{"compound": "GaSe monolayer, free-standing, with one top-side Se point vacancy and one Li atom", "system": "adatom site after deposition from below", "method": "r2SCAN+rVV10", "Bader charge on the Li atom [e]": 0.91, "Li magnetic moment (Hirshfeld) [μ_B]": 0.00, "total magnetic moment [μ_B]": 1, "closest Li–Se distance [angstrom]": 2.53}
{"compound": "atomic hydrogen bound to Mo(110) in the presence of 1.7 preadsorbed Cp ligands per nm²", "system": "1.75 nm² surface supercell", "method": "optB88-vdW//rev-vdW-DF2", "remark": "the same calculation in rev-vdW-DF2 missed its lab check on clean surfaces; the clean surface's cell may differ in width", "change in adsorption energy relative to the clean surface (positive = weaker binding) [eV]": 0.02}
{"compound": "clean NiAl(110) surface", "system": "Br atom (bonded to Ti, and to Al of the surface; one of 4 alike) of intact adsorbed TiBr4, adsorbed at an areal density of 1.08/nm²", "method": "r2SCAN ΔSCF on r2SCAN+rVV10 geometries", "remark": "its lab check passed, but had no case like this", "Br 3d5/2 core-level binding energy relative to EF (calibrated against one experimental peak) [eV]": 68.98}
{"compound": "gas-phase reaction SnH3(NEtMe) → SnH3 + NEtMe", "method": "a collision-limit estimate on ωB97M(2)//PBE0-D3(BJ)", "remark": "not checked against measurements", "log10 of the upper limit to the high-pressure-limit rate constant (s⁻¹) at 200 °C": -9.6, "log10 of the upper limit to the high-pressure-limit rate constant (s⁻¹) at 300 °C": -4.7, "log10 of the upper limit to the high-pressure-limit rate constant (s⁻¹) at 400 °C": -1.3}
{"compound": "Pt", "space_group": "Fm-3m, No. 225", "system": "Cr_Pt", "method": "RPBE", "site-projected magnetic moment at the solute, μ_solute [μ_B]": 2.6, "ΔM_tot (defective minus pristine cell) [μ_B]": 0.4}
{"compound": "gaseous OsH3⁺", "system": "triplet, cation of: osmium trihydride", "method": "ωB97X-D3(BJ)", "shortest Os–H bond length (central atom to ligand) [angstrom]": 1.572, "longest Os–H distance from the central atom to a ligand [angstrom]": 1.581, "narrowest H–Os–H angle [°]": 46, "maximum H–Os–H valence angle [°]": 87}
{"compound": "TiSi2", "space_group": "Fddd", "system": "interstitial Si, with a the shortest axis and c the longest", "method": "RPBE + transition-state theory with r2SCAN vibrations", "remark": "the same calculation in r2SCAN missed its lab check on diffusion in compounds; the barrier is too low for transition-state theory", "lg D of the migrating defect in the [100] direction (a axis), D in cm² s⁻¹, 300 °C": -3.4}
{"compound": "C substituting for Si at the coincidence interface of C54 TiSi2(001) with Si-terminated 3C-SiC(111)", "system": "a single solute atom per 0.59 nm², 3:7 in-plane cell ratio, misoriented by 10.7°, SiC strained 1.6%/1%, shortest axis taken as a and longest as c", "method": "r2SCAN meta-GGA", "remark": "this method missed its lab check; an idealized interface, with no sites tried inside the SiC; includes a transfer of charge that parted faces wouldn't have", "solute-induced change in the work of separation per solute atom in the Rice-Wang model, solute on the SiC side after fracture (negative = embrittling) [eV]": 1.67, "change in ideal work of separation per unit area on solute segregation, solute remaining on the SiC surface [J/m2]": 0.45}
{"compound": "SrAs3", "space_group": "C2/m, No. 12", "system": "DFT structure at the r2SCAN level, a axis longest and c shortest", "method": "r2SCAN + SOC", "remark": "without dispersion, so weakly bound layers or chains may lie too far apart; its Fermi surface is small, so slight doping could change this greatly", "vF (Fermi-surface average) [×10⁵ m/s]": 3.43}
{"compound": "Al0.75Sc0.25N with 6.25% cation-site Zr doping compensated by 2.08% cation-site vacancies in the layered-hexagonal (h-BN-type) phase, layers held planar", "system": "zero pressure, one Al32Sc12Zr3N48 SQS", "method": "DFT-LDA", "remark": "not checked against measurements", "energy above the wurtzite phase [meV per formula unit]": 44.6}
{"compound": "Cl-terminated Si0.5Ge0.5(100)-(2×1) surface with one Cl per dimer atom", "system": "etch step (*Si)SiCl3 + *Ge-Cl → *Si-*Ge + SiCl4(g), where the two that stay were already bonded before the step (SiCl4 leaving, with a neighbour's Cl; once the site has reacted with 2 HCl), surface unit cell of 1.22 nm²", "method": "HSE06-D3(BJ)//r2SCAN+rVV10 with a ωB97M-V cluster correction", "remark": "r2SCAN+rVV10 missed its lab check on barriers; includes the strain of a crowded layer; one random arrangement of the alloy", "forward activation energy [eV]": 1.43, "reverse reaction barrier with the products still adsorbed [eV]": 1.10}
{"compound": "BN", "space_group": "F-43m", "system": "P on B's site, neutral, 1e20 defects/cm³", "method": "HSE06 (partly with r2SCAN force constants) + T-matrix and Boltzmann transport", "remark": "the same calculation in r2SCAN missed its lab check; from a small supercell, whose images affect the defect strongly", "mean phonon-defect scattering rate τ⁻¹ at a frequency of 3 THz [ns⁻¹]": 0.25, "mean phonon-defect scattering rate τ⁻¹ at a frequency of 4 THz [ns⁻¹]": 0.87, "mean phonon-defect scattering rate τ⁻¹ at a frequency of 6 THz [ns⁻¹]": 6.6, "mean phonon-defect scattering rate τ⁻¹ at a frequency of 8 THz [ns⁻¹]": 50, "mean phonon-defect scattering rate τ⁻¹ at a frequency of 12 THz [ns⁻¹]": 160, "mean phonon-defect scattering rate τ⁻¹ at a frequency of 16 THz [ns⁻¹]": 150}
{"compound": "the gas-phase ion-pair formation e⁻ + GaBr3(PMe3) → GaBr3⁻ + PMe3⁺ + e⁻", "method": "r2SCAN-D4//ωB97X-D3(BJ)", "remark": "not checked against measurements", "minimum energy thermochemically required for the reaction at 0 K [eV]": 6.97}
{"compound": "GaAs", "space_group": "F-43m, No. 216", "system": "90° Shockley partial dislocation, Burgers vector 1/6⟨112⟩, line along ⟨110⟩, glide plane (111), core structure: glide set, with the single-period reconstruction, dipole array with cores 20 Å apart", "method": "r2SCAN meta-GGA", "remark": "not checked against measurements; the cell has little or no gap, so it may not be converged", "shortest Ga–As bond in the Ga dislocation core [angstrom]": 2.41, "maximum Ga–As bond length at the Ga core [angstrom]": 2.55, "homonuclear Ga-Ga bond length, Ga core [angstrom]": 2.54}
{"compound": "amorphous Al2O3 with 7.2 F per nm²", "system": "top Al atom (originally bonded to 2 O and 2 F) carrying 2 Br (the surface has 2 F fewer), 1.11 nm² cell", "method": "r2SCAN+rVV10", "remark": "a state may be metastable; one patch of a glass that a learned potential made; the surface is metastable, as it has a lower form", "net Bader charge on the Al atom [e]": 2.49, "summed ligand Bader charge [e]": -1.57, "displacement of the Al atom away from the surface [angstrom]": 0.51, "smallest bond length linking the aluminum atom to the surface [angstrom]": 1.79, "number of surface bonds retained by the Al atom": 2}
{"compound": "amorphous In2O3", "system": "In atom (bonded to 5 O; 3.21 Å from the defect) at interstitial H (charge -1; as a hydroxyl; nearest metals In at 2.6 Å, In at 2.7 Å, In at 3.0 Å, In at 3.2 Å and In at 3.2 Å)", "method": "LAK on r2SCAN geometries", "remark": "such values missed their lab check, which had only other elements; a learned potential made the glass; it may ionize in a larger cell; metals trap two of the electrons, and in HSE06 such forms are almost never as stable as charge +1; includes a lasting rearrangement of the glass", "¹¹⁵In nuclear quadrupole coupling constant (C_Q) [MHz]": 195}